Simulation summary

[scalar-relativistic PBE0] cobalt–lutetium neutral-atom pair in isolation, lowest-energy state found, zero impact parameter, as a function of c.m. collision energy (remark: not checked against measurements): distance of closest approach (at 1 eV) = 1.687 Å, distance of closest approach (at 3 eV) = 1.587 Å, distance of closest approach (at 10 eV) = 1.433 Å, distance of closest approach (at 30 eV) = 1.255 Å, distance of closest approach (at 100 eV) = 1.035 Å, distance of closest approach (at 300 eV) = 0.835 Å